r2SCAN+rVV10 run on Gd₁₀C₄Cl₁₇ (P1̄, no. 2) finished: band gap pressure coefficient = -27.0 meV/GPa, calculated hydrostatic deformation potential of the gap (dE_g/dlnV) = 0.76 eV, calculated volume deformation potential of the minimum direct band gap = 0.80 eV, d ln μ/d ln V of the magnetic moment μ = 0.02, bulk modulus B = 28.1 GPa
DFT-r2SCAN run on Li5NbO5 (C2/c) finished: band gap pressure coefficient = 15.2 meV/GPa, calculated hydrostatic deformation potential of the gap (dE_g/dlnV) = -1.24 eV, calculated volume deformation potential of the minimum direct band gap = -1.11 eV, bulk modulus B = 81.4 GPa
r2SCAN+rVV10 run on AgPSe₃ (C2/m, no. 12) finished: band gap pressure coefficient = 9.6 meV/GPa, calculated hydrostatic deformation potential of the gap (dE_g/dlnV) = -0.30 eV, calculated volume deformation potential of the minimum direct band gap = 0.25 eV, bulk modulus B = 30.7 GPa
DFT-r2SCAN run on alpha-Li₂MnSnS₄ finished: band gap pressure coefficient = -33.4 meV/GPa, calculated hydrostatic deformation potential of the gap (dE_g/dlnV) = 1.31 eV, calculated volume deformation potential of the minimum direct band gap = 0.87 eV, d ln μ/d ln V of the magnetic moment μ = 0.03, bulk modulus B = 39.3 GPa
DFT-r2SCAN run on lithium hydrazinium tetrafluoroberyllate (Pna2₁, no. 33) finished: band gap pressure coefficient = 15.4 meV/GPa, calculated hydrostatic deformation potential of the gap (dE_g/dlnV) = -0.56 eV, calculated volume deformation potential of the minimum direct band gap = -0.56 eV, bulk modulus B = 36.5 GPa
DFT-r2SCAN run on Na₂Sb₂(C₂O₄)F₆ (C2/c, no. 15) finished: band gap pressure coefficient = -105 meV/GPa, calculated hydrostatic deformation potential of the gap (dE_g/dlnV) = 2.65 eV, calculated volume deformation potential of the minimum direct band gap = 2.39 eV, bulk modulus B = 25.2 GPa
DFT-r2SCAN run on Ca2MgWO6 (C2/m) finished: band gap pressure coefficient = 12.0 meV/GPa, calculated hydrostatic deformation potential of the gap (dE_g/dlnV) = -1.78 eV, calculated volume deformation potential of the minimum direct band gap = -1.78 eV, bulk modulus B = 148 GPa
DFT-r2SCAN run on In₃O₃N (R3̄m, no. 166) finished: band gap pressure coefficient = 23.8 meV/GPa, calculated hydrostatic deformation potential of the gap (dE_g/dlnV) = -3.83 eV, calculated volume deformation potential of the minimum direct band gap = -3.83 eV, bulk modulus B = 161 GPa
DFT-r2SCAN run on BaCa₂RhO₅ (Immm, no. 71) finished: band gap pressure coefficient = -3.8 meV/GPa, calculated hydrostatic deformation potential of the gap (dE_g/dlnV) = 0.49 eV, calculated volume deformation potential of the minimum direct band gap = -0.15 eV, d ln μ/d ln V of the magnetic moment μ = 0.88, bulk modulus B = 130 GPa
r2SCAN+rVV10 run on Na₂H₂P₂O₇·6H₂O (C2/c, no. 15) finished: band gap pressure coefficient = 140 meV/GPa, calculated hydrostatic deformation potential of the gap (dE_g/dlnV) = -4.31 eV, calculated volume deformation potential of the minimum direct band gap = -4.31 eV, bulk modulus B = 30.7 GPa
r2SCAN+rVV10 run on tantalum(V) fluoride (C2/m, no. 12) finished: band gap pressure coefficient = -24.1 meV/GPa, calculated hydrostatic deformation potential of the gap (dE_g/dlnV) = 0.47 eV, calculated volume deformation potential of the minimum direct band gap = 0.79 eV, bulk modulus B = 19.5 GPa
DFT-r2SCAN run on thallous molybdate (C2, no. 5) finished: band gap pressure coefficient = -173 meV/GPa, calculated hydrostatic deformation potential of the gap (dE_g/dlnV) = 3.89 eV, calculated volume deformation potential of the minimum direct band gap = 3.85 eV, bulk modulus B = 22.5 GPa
DFT-r2SCAN run on ScGeSbO₆ (P4₂nm, no. 102) finished: band gap pressure coefficient = 48.3 meV/GPa, calculated hydrostatic deformation potential of the gap (dE_g/dlnV) = -10.3 eV, calculated volume deformation potential of the minimum direct band gap = -10.3 eV, bulk modulus B = 212 GPa
DFT-r2SCAN run on Cd₃O₂Cl₂ (P2₁/c, no. 14) finished: band gap pressure coefficient = 24.4 meV/GPa, calculated hydrostatic deformation potential of the gap (dE_g/dlnV) = -1.81 eV, calculated volume deformation potential of the minimum direct band gap = -2.25 eV, bulk modulus B = 74.3 GPa
r2SCAN+U run on Sn2MoO6 (P321) finished: band gap pressure coefficient = 30.8 meV/GPa, calculated hydrostatic deformation potential of the gap (dE_g/dlnV) = -6.26 eV, calculated volume deformation potential of the minimum direct band gap = -6.18 eV, d ln μ/d ln V of the magnetic moment μ = 0.07, bulk modulus B = 203 GPa
r2SCAN+rVV10 run on Bi₆GeTe₁₀ (R3̄m, no. 166) finished: band gap pressure coefficient = -130 meV/GPa, calculated hydrostatic deformation potential of the gap (dE_g/dlnV) = 3.82 eV, calculated volume deformation potential of the minimum direct band gap = 3.82 eV, bulk modulus B = 29.3 GPa
DFT-r2SCAN run on SrLa₄Al₄TiO₁₅ (Cmmm, no. 65) finished: band gap pressure coefficient = 14.3 meV/GPa, calculated hydrostatic deformation potential of the gap (dE_g/dlnV) = -2.94 eV, bulk modulus B = 205 GPa
r2SCAN+U run on ScZrV₂O₆ (P1, no. 1) finished: band gap pressure coefficient = -7.9 meV/GPa, calculated hydrostatic deformation potential of the gap (dE_g/dlnV) = 1.47 eV, calculated volume deformation potential of the minimum direct band gap = 1.41 eV, d ln μ/d ln V of the magnetic moment μ = 0.24, bulk modulus B = 185 GPa
r2SCAN+rVV10 run on C₇H₉CuNO₇P₂ (P1̄, no. 2) finished: band gap pressure coefficient = -3.1 meV/GPa, calculated hydrostatic deformation potential of the gap (dE_g/dlnV) = 0.08 eV, calculated volume deformation potential of the minimum direct band gap = 0.08 eV, bulk modulus B = 27.3 GPa
r2SCAN+rVV10 run on YInTe2 (P2/m) finished: band gap pressure coefficient = -174 meV/GPa, calculated hydrostatic deformation potential of the gap (dE_g/dlnV) = 5.10 eV, calculated volume deformation potential of the minimum direct band gap = 2.37 eV, bulk modulus B = 29.3 GPa
r2SCAN+U run on SrVO₃ (P2₁/m, no. 11) finished: band gap pressure coefficient = 14.0 meV/GPa, calculated hydrostatic deformation potential of the gap (dE_g/dlnV) = -1.09 eV, calculated volume deformation potential of the minimum direct band gap = -1.09 eV, d ln μ/d ln V of the magnetic moment μ = 0.08, bulk modulus B = 77.6 GPa
r2SCAN+rVV10 run on Ba₃SiS₅ (I4/mcm, no. 140) finished: band gap pressure coefficient = -48.9 meV/GPa, calculated hydrostatic deformation potential of the gap (dE_g/dlnV) = 2.23 eV, calculated volume deformation potential of the minimum direct band gap = 2.23 eV, bulk modulus B = 45.7 GPa
r2SCAN+rVV10 run on Cu3Mg(OH)6Cl2 (P-3m1) finished: band gap pressure coefficient = 6.0 meV/GPa, calculated hydrostatic deformation potential of the gap (dE_g/dlnV) = -0.30 eV, calculated volume deformation potential of the minimum direct band gap = 0.16 eV, d ln μ/d ln V of the magnetic moment μ = 0.01, bulk modulus B = 49.2 GPa
DFT-r2SCAN run on SrNb(PO₄)₂ (C2/m, no. 12) finished: band gap pressure coefficient = -24.6 meV/GPa, calculated hydrostatic deformation potential of the gap (dE_g/dlnV) = 1.51 eV, calculated volume deformation potential of the minimum direct band gap = 0.94 eV, d ln μ/d ln V of the magnetic moment μ = 0.11, bulk modulus B = 61.4 GPa